Task: estimate the vdW-DF2 result for a (010)-oriented CdRb2SbH surface (No. 11) (t_film = 9.4 Å).
Answer: ionization energy 3.26 eV

Task: estimate the HSE06+D3 result for a 2D sheet of GeSSe (No. 25) (3L) (remark: doubtful).
Answer: ionization energy 4.45 eV

Task: estimate the DFT (PBEsol) result for a (001)-oriented RuMn5Nb6 surface (No. 71) (t_film = 6.5 Å).
Answer: average nearest-neighbor distance 2.568 Å, separation of the film's two opposite outermost atomic planes 4.465 Å and minimum interatomic distance 2.473 Å

Task: estimate the DFT (PBEsol) result for the neutral palladium vacancy in Ag3Pd4Te (No. 139) (32-atom supercell).
Answer: density of states within about 0.4 eV of the Fermi energy 0.445 states/eV per atom

Task: estimate the DFT (PBEsol) result for a neutral palladium self-interstitial in Ni4Pd3IrSi8 (No. 8) (32-atom supercell).
Answer: density of states within about 0.4 eV of the Fermi energy 0.284 states/eV per atom

Task: estimate the DFT (r2SCAN) result for B substituting for C (next to 2 Ge and 2 Si) in Ge3Si7C2 (Cm) (1 in 6).
Answer: substitution energy -0.52 eV

Task: estimate the DFT (PBEsol) result for bismuth substituting for germanium in CdRb2Ge (No. 63) (1 of 8 replaced) (remark: doubtful).
Answer: substitution energy -0.64 eV

Q: What does PET-OMat-S (machine-learned potential) give for a (11-20)-oriented WNbSi2C4 surface (No. 156) (t_film = 4.7 Å)?
A: The surface energy per unit area is 1.93 J/m².

Task: estimate the SevenNet-0 (machine-learned potential) result for Y5CS5 (C2/m) (remark: without LO-TO splitting).
Answer: highest-frequency Γ mode without LO–TO splitting 371 cm-1

Task: estimate the DFT (r2SCAN) result for the neutral calcium vacancy (site 2 of 2) in TaHfCa2N4 (No. 10) (32-atom supercell).
Answer: density of states within about 0.4 eV of the Fermi energy 0.143 states/eV per atom

Task: estimate the DFT (r2SCAN) result for a (0001) slab of ZnPt6La2 (thickness ≈ 12 Å, indices referred to the ordered cell).
Answer: density of states within about 0.2 eV of the Fermi energy 0.246 states/eV per atom

Task: estimate the HLE16 result for lithium substituting for silicon in CuSiO3 (No. 51) (25% Li doping) (remark: not the ground state).
Answer: net spin magnetization integrated over the cell 5.025 Bohr magnetons and maximum local spin moment 0.910 Bohr magnetons

Task: estimate the rVV10 result for neutral lithium at an interstitial site in InHS (No. 2) (pure-element reservoirs, 24-atom supercell).
Answer: energy of formation -0.91 eV

Q: What does r2SCAN+D3(BJ) give for a 2D sheet of Ti2TeSe6?
A: The ionization energy is 5.60 eV.

Q: What does DFT (r2SCAN) give for a (010)-oriented Pb3S2Se surface (No. 11) (t_film = 8.4 Å)?
A: The E_vac − E_CBM is 3.13 eV.

Q: What does hybrid DFT (HSE06) give for CrZn4 (I4/m)?
A: The total magnetic moment per atom is 0.81 μ_B/atom.

Task: estimate the DFT (PBEsol) result for the neutral niobium vacancy (4-fold site) in Nb3Ge2 (No. 127) (30-atom supercell).
Answer: density of states within about 0.4 eV of the Fermi energy 0.517 states/eV per atom

Task: estimate the DFT (r2SCAN) result for the (010) surface of TaNb2Mo3 (Cmmm) (4.6 Å film).
Answer: average nearest-neighbor distance 2.626 Å, separation of the film's two opposite outermost atomic planes 2.333 Å and minimum interatomic distance 2.497 Å

Q: What does r2SCAN+D3(BJ)-ATM give for a 2D sheet of Sn5S8Se2 (No. 12) (layer count 1)?
A: The ionization energy is 6.52 eV.

Task: estimate the DFT (r2SCAN) result for AlAg5 (No. 12).
Answer: cell volume per atom 16.9 A^3/atom

Q: What does hybrid DFT (HSE06) give for a (001)-oriented VAl2O5 surface (No. 63) (t_film = 14.3 Å)?
A: The ionization energy is 7.43 eV.

Q: What does DFT (r2SCAN) give for a (001)-oriented Al5Ru6Nb surface (No. 71) (t_film = 12.7 Å)?
A: The surface energy per unit area is 2.44 J/m².

Q: What does DFT (PBEsol) give for a (10-11)-oriented PdRh surface (No. 164) (t_film = 9.1 Å)?
A: The density of states within about 0.2 eV of the Fermi energy is 1.871 states/eV per atom.

Q: What does BEEF-vdW give for molybdenum substituting for hafnium in CuIrHfSc (No. 216) (1 of 8 replaced)?
A: The density of states within about 0.4 eV of the Fermi energy is 0.717 states/eV per atom.